Relaxed structures from a DFT study of these cases:
- bulk tetragonal (P4mm) BaTiO3; stress-free
- bulk cubic perovskite SrRuO3; stress-free
- bulk cubic perovskite SrMoO3; stress-free
- a shorted capacitor of tetragonal (P4mm) BaTiO3 (001) on SrO-ended SrRuO3(001) and under SrO-ended SrMoO3(001); 17 cation planes thick, ending in TiO2, cubic perovskite SrRuO3 and cubic perovskite SrMoO3 strained to fit the film, abrupt single-domain model

They can include metastable forms, forms that only their symmetry keeps from distorting, and reference structures, such as a clean host or a free molecule. Many lattices were held, and may come from another functional. Learned potentials proposed many of the starting structures, and made any amorphous part.

A periodic stack of film and electrode (8 Ba, 3 Mo, 46 O, 3 Ru, 8 Sr and 9 Ti atoms), relaxed in r2SCAN+rVV10 with its third lattice vector free:
77
Lattice="3.9652 0 0 0 3.9652 0 -1.9826 -1.9826 62.2268" pbc="T T T"
O 1.983 1.983 0.053
Ti 1.983 1.983 1.901
O 1.983 0 2.029
O 0 1.983 2.029
Ba 0 0 3.989
O 1.983 1.983 4.102
Ti 1.983 1.983 5.947
O 1.983 0 6.078
O 0 1.983 6.078
Ba 0 0 8.04
O 1.983 1.983 8.153
Ti 1.983 1.983 9.998
O 1.983 0 10.129
O 0 1.983 10.129
Ba 0 0 12.09
O 1.983 1.983 12.203
Ti 1.983 1.983 14.048
O 1.983 0 14.179
O 0 1.983 14.179
Ba 0 0 16.14
O 1.983 1.983 16.252
Ti 1.983 1.983 18.098
O 1.983 0 18.228
O 0 1.983 18.228
Ba 0 0 20.19
O 1.983 1.983 20.303
Ti 1.983 1.983 22.149
O 1.983 0 22.278
O 0 1.983 22.278
Ba 0 0 24.235
O 1.983 1.983 24.351
Ti 1.983 1.983 26.2
O 1.983 0 26.327
O 0 1.983 26.327
Ba 0 0 28.269
O 1.983 1.983 28.399
Ti 1.983 1.983 30.27
O 1.983 0 30.407
O 0 1.983 30.407
Sr 0 0 32.143
O 1.983 1.983 32.31
O 1.983 0 34.304
O 0 1.983 34.304
Mo 1.983 1.983 34.266
Sr 0 0 36.22
O 1.983 1.983 36.276
O 1.983 0 38.258
O 0 1.983 38.258
Mo 1.983 1.983 38.256
Sr 0 0 40.226
O 1.983 1.983 40.236
O 1.983 0 42.217
O 0 1.983 42.217
Mo 1.983 1.983 42.245
Sr 0 0 44.105
O 1.983 1.983 44.255
O 0 0 46.43
Sr 1.983 1.983 46.776
Ru 0 0 48.455
O 1.983 0 48.462
O 0 1.983 48.462
O 0 0 50.442
Sr 1.983 1.983 50.484
Ru 0 0 52.383
O 1.983 0 52.393
O 0 1.983 52.393
O 0 0 54.335
Sr 1.983 1.983 54.311
Ru 0 0 56.282
O 1.983 0 56.345
O 0 1.983 56.345
Sr 1.983 1.983 58.168
O 0 0 58.287
Ti 0 0 60.103
O 1.983 0 60.195
O 0 1.983 60.195
Ba 1.983 1.983 62.159

A periodic stack of film and electrode (8 Ba, 3 Mo, 46 O, 3 Ru, 8 Sr and 9 Ti atoms), relaxed in r2SCAN+rVV10 with its third lattice vector free:
77
Lattice="3.9652 0 0 0 3.9652 0 -1.9826 -1.9826 62.2332" pbc="T T T"
Ba 0 0 0.01
O 1.983 0 1.953
O 0 1.983 1.953
Ti 1.983 1.983 2.08
O 1.983 1.983 3.93
Ba 0 0 4.046
O 1.983 0 6.006
O 0 1.983 6.006
Ti 1.983 1.983 6.135
O 1.983 1.983 7.981
Ba 0 0 8.094
O 1.983 0 10.056
O 0 1.983 10.056
Ti 1.983 1.983 10.185
O 1.983 1.983 12.032
Ba 0 0 12.145
O 1.983 0 14.107
O 0 1.983 14.107
Ti 1.983 1.983 14.238
O 1.983 1.983 16.084
Ba 0 0 16.196
O 1.983 0 18.156
O 0 1.983 18.156
Ti 1.983 1.983 18.286
O 1.983 1.983 20.132
Ba 0 0 20.245
O 1.983 0 22.206
O 0 1.983 22.206
Ti 1.983 1.983 22.337
O 1.983 1.983 24.183
Ba 0 0 24.294
O 1.983 0 26.252
O 0 1.983 26.252
Ti 1.983 1.983 26.379
O 1.983 1.983 28.226
Ba 0 0 28.346
O 1.983 0 30.307
O 0 1.983 30.307
Ti 1.983 1.983 30.398
O 1.983 1.983 32.214
Sr 0 0 32.333
O 1.983 0 34.155
O 0 1.983 34.155
Ru 1.983 1.983 34.216
Sr 0 0 36.189
O 1.983 1.983 36.164
O 1.983 0 38.109
O 0 1.983 38.109
Ru 1.983 1.983 38.117
Sr 0 0 40.02
O 1.983 1.983 40.061
O 1.983 0 42.045
O 0 1.983 42.045
Ru 1.983 1.983 42.051
Sr 0 0 43.731
O 1.983 1.983 44.077
O 0 0 46.255
Sr 1.983 1.983 46.404
Mo 0 0 48.266
O 1.983 0 48.294
O 0 1.983 48.294
O 0 0 50.277
Sr 1.983 1.983 50.286
Mo 0 0 52.258
O 1.983 0 52.256
O 0 1.983 52.256
O 0 0 54.239
Sr 1.983 1.983 54.294
Mo 0 0 56.248
O 1.983 0 56.21
O 0 1.983 56.21
O 0 0 58.203
Sr 1.983 1.983 58.368
O 1.983 0 60.105
O 0 1.983 60.105
Ti 0 0 60.241
O 0 0 62.113
